A F_i (q = 0) center in Mg2CdZnO4 (space group P4/mmm, #123) (32-atom cell) was studied in PBE+D3 (remark: doubtful), where its total spin moment m_s of the cell equals 0.371 μ_B and its largest single-site spin moment (m_max) equals 0.160 μ_B.
A Cu_Zn center in CdZnO2 (space group Pmn21, #31) (1 in 8) was studied in r2SCAN meta-GGA, where its total spin moment m_s of the cell equals 1.001 μ_B and its largest single-site spin moment (m_max) equals 0.657 μ_B.
N substituting for C (site 4 of 5) in TiSi4C5 (space group R3m) (20% N) was studied in DFT-LDA (remark: doubtful), where its total spin moment m_s of the cell equals 0.218 μ_B and its largest single-site spin moment (m_max) equals 0.086 μ_B.
Within LAK, a V_Sc (q = 0) center in O3-NaScO2 (28-atom cell) is found to have a total spin moment m_s of the cell of 3 μ_B and a largest single-site spin moment (m_max) of 0.373 μ_B.
Within r2SCAN meta-GGA, a V_In (q = 0) center in orthorhombic lithium selenoindate (32-atom cell) is found to have a total spin moment m_s of the cell of 1 μ_B and a largest single-site spin moment (m_max) of 0.273 μ_B.
Within HSE06 hybrid DFT, Mg substituting for Na (site 1 of 3) in Na4Cl3Br (space group Immm) (under -0.75% of biaxial strain in the (100) plane, 25% Mg) (remark: doubtful) is found to have a total spin moment m_s of the cell of 0.110 μ_B and a largest single-site spin moment (m_max) of 0.024 μ_B.
A Fe_Ga center (site 4 of 5) in InGa5As6 (space group Cm, #8) (20% Fe) was studied in DFT (PBEsol) (remark: doubtful: the moment doesn't fit the electron count, so bands are partly filled on this k-mesh), where its total spin moment m_s of the cell equals 3.624 μ_B and its largest single-site spin moment (m_max) equals 3.023 μ_B.
A V_In (q = 0) center (next to 4 As) in In2Ga4As5Sb (space group P3m1, #156) (36-atom cell) was studied in r2SCAN meta-GGA (remark: doubtful: the moment doesn't fit the electron count, so bands are partly filled on this k-mesh), where its total spin moment m_s of the cell equals 0.779 μ_B and its largest single-site spin moment (m_max) equals 0.230 μ_B.